Simulation summary

Q: What does r2SCAN meta-GGA give for Ti2SnC MAX phase (space group P63/mmc)?
A: The magnetization M is 0.0 Bohr magnetons per atom.

Q: What does r2SCAN meta-GGA give for DyMgPd (space group P-62m)?
A: The average volume per atom is 21 A^3/atom.

Q: What does Meep, on r²SCAN with the gap of VASP's G₀W₀@r²SCAN give for NiTaO4 (space group I41md) (gap: G0W0, wavelength: 193, period: 100, width: 30, height: 150)?
A: The wire-grid polarizer extinction ratio at 193 nm is 17.8 dB and the transmission of the wire grid at 193 nm is 26 %.

Task: estimate the r²SCANh result for Zn2GaO2N (space group Cmc21) (remark: without LO-TO splitting).
Answer: ω_max(Γ) 735 cm^-1

Q: What does G₀W₀@r²SCAN, with spin-orbit coupling where it matters, averaged at 300 K, over all directions give for Mg2Ge3O8 (space group P4332)?
A: The average effective mass of holes in one-shot GW is 17.34 mₑ.

Q: What does r²SCAN+U give for the (101) surface of sarcopside-type Ni3(PO4)2 (space group P21/c)?
A: The γ_surf is 0.8 J m⁻².

Task: estimate the r2SCAN meta-GGA result for the (001) surface plane of TbFeB (space group Pnma).
Answer: γ_surf 1.4 J m⁻²

Task: estimate the G₀W₀@r²SCAN result for KMgBO3 (space group P213).
Answer: hole complexity factor (G0W0) 5.5, G0W0 hole effective mass along the lightest direction 5.83 mₑ, one-shot GW effective mass of holes in the heaviest direction 5.83 mₑ, assured Fermi surface complexity factor for holes from G0W0 5.5 and assured hole DOS mass mdh from single-shot GW 15.23 mₑ

Task: estimate the the Bethe-Salpeter equation for an X-ray absorption spectrum (on r²SCAN's bands) result for BaBiO(BO3) (space group Pnma) (element: O, site: O2) (remark: at one of O's 3 sites).
Answer: O K-edge XANES first-peak cross section (BSE) 2.72 Mb

Task: estimate the anisotropic Eliashberg theory in r²SCAN result for rock-salt ZrC (space group Fm-3m).
Answer: anisotropic Migdal–Eliashberg critical temperature Tc calculated with r²SCAN 0.0 K

Task: estimate the DFT (PBEsol) result for Ti3MoGa2 (space group P-3m1).
Answer: density 6.90 g/cm³, formation energy ΔEcp relative to the most competing phases -36 meV per atom and total DOS at the Fermi energy 0.46 per eV per atom

Task: estimate the r2SCAN meta-GGA result for the (111) surface plane of Li3Zn2F7 (space group Cmc21).
Answer: γ_surf 0.6 J m⁻²

Task: estimate the r2SCAN meta-GGA result for ScCoSn (space group Pnma).
Answer: calculated band gap 0.0 eV

Q: What does rev-vdW-DF2 give for Mg2Ga2Se5 (space group P-3m1)?
A: The magnetization M is 0.0 Bohr magnetons per atom.

Q: What does r2SCAN meta-GGA give for ScNiCu (space group Cmcm)?
A: The compression modulus is 126 GPa.

Q: What does r2SCAN meta-GGA give for the (101) surface plane of TaMn3Pd12 (space group I4/mmm)?
A: The γ_surf is 1.6 J m⁻².

Q: What does a photodiode's simulation (drift-diffusion, with HSE06's gap and carriers and r²SCAN's spectrum) give for Tl2CeAg2S4 (space group C2/m) (remark: for evenly absorbed light, since the calculation absorbs none)?
A: The PD bandwidth is 0.0487 GHz and the photodiode saturation current density is 21.7 A/cm².

Task: estimate the r2SCAN meta-GGA result for the (210) surface plane of RaSrTi2O6 (space group P4/mmm) (remark: perhaps lowered by a distortion).
Answer: γ_surf 0.9 J m⁻²

Task: estimate the Boltzmann equation in the hybrid HSE06 result for CaLaCoNbO6 (space group Pc) (remark: without scattering by spins).
Answer: ratio of maximum to minimum directional lattice thermal conductivity at 300 K from the Boltzmann transport equation with HSE06 1.20, lattice thermal conductivity along the least conductive direction at 300 K (BTE, HSE06) 2.44 W/(m·K) and HSE06 lattice thermal conductivity κ_lat at 300 K, averaged over x, y and z 2.75 W/(m·K)

Q: What does r2SCAN meta-GGA give for Ba5Pa3O12 (space group P21/c)?
A: The average volume per atom is 18 A^3/atom.

Task: estimate the HSE06 hybrid DFT result for RbPt2S3 (space group R-3m).
Answer: calculated smallest direct band-gap energy Eg,dir 2.25 eV, bandgap calculated with spin–orbit coupling (SOC) 2.14 eV, density 6.42 g/cm³ and formation energy ΔEcp relative to the most competing phases -57 meV per atom

Q: What does Boltzmann equation in r²SCAN+rVV10 give for HgCd2S3 (space group Cc)?
A: The κL,max/κL,min at 300 K (r2SCAN, BTE) is 1.23, the lattice thermal conductivity along the least conductive direction at 300 K (BTE, r2SCAN) is 0.83 W/(m·K), the mean relative phonon linewidth at 300 K (BTE, r2SCAN) is 3.50 % and the orientation-averaged phonon thermal conductivity at 300 K from r²SCAN Boltzmann transport calculations is 0.95 W/(m·K).

Q: What does r²SCAN+rVV10 give for the (10-1) surface plane of SmBi3S6 (space group P21/m)?
A: The γ_surf is 0.4 J m⁻².

Q: What does HSE06+D3 give for YInSe3 (space group Cmc21)?
A: The calculated band gap is 1.6 eV.